Task: estimate the r2SCAN+SOC result for the (110) surface of SnPtGe (F-43m) (11.0 Å film).
Answer: surface energy 0.70 J/m2

Task: estimate the r²SCAN result for ScAuZnAl(110) surface (#216) (film 9.1 angstroms in thickness).
Answer: surface energy 1.13 J/m2

Task: estimate the GGA-PBEsol result for the (110) surface of Pd4AgO8 (C2/m) (10.4 Å film).
Answer: surface energy 0.95 J/m2

Task: estimate the r2SCAN+SOC result for ZrIrP(101̄0) surface (#189) (film 5.5 angstroms in thickness) (remark: doubtful: it includes the strain energy of another functional's geometry).
Answer: surface energy 2.14 J/m2

Task: estimate the PET-MAD-S 1.6 (machine-learned potential) result for the (10-10) surface of Cs2BiF6 (P-3m1) (5.6 Å film).
Answer: surface energy 0.23 J/m2

Q: What does optB88-vdW give for InGaAl₃P₅(100) surface (#44) (film 7.8 angstroms in thickness) (remark: doubtful: it includes the strain energy of another functional's geometry)?
A: The surface energy is 0.99 J/m2.

Task: estimate the GGA-PBEsol result for InSnSb(112̄0) surface (#156) (film 10.7 angstroms in thickness).
Answer: surface energy 0.48 J/m2

Q: What does r²SCAN give for Ga₅AlN₃As₃(101̄0) surface (#157) (film 10.7 angstroms in thickness)?
A: The surface energy is -0.17 J/m2.

Q: What does HSEsol give for Y₄ZnAl₃(110) surface (#123) (film 5.0 angstroms in thickness) (remark: doubtful: it includes the strain energy of another functional's geometry)?
A: The surface energy is 1.22 J/m2.

Q: What does PET-MAD-S 1.6 (machine-learned potential) give for NbRh₄Al₅(110) surface (#123) (film 6.3 angstroms in thickness)?
A: The surface energy is 2.05 J/m2.

Q: What does GGA-PBEsol give for the (001) surface of Co2PtNi2 (C2/m) (8.1 Å film)?
A: The surface energy is 2.90 J/m2.

Task: estimate the r²SCAN result for the (100) surface of In3BiSe (P21/m) (6.5 Å film) (remark: doubtful: it includes the strain energy of another functional's geometry).
Answer: surface energy 0.29 J/m2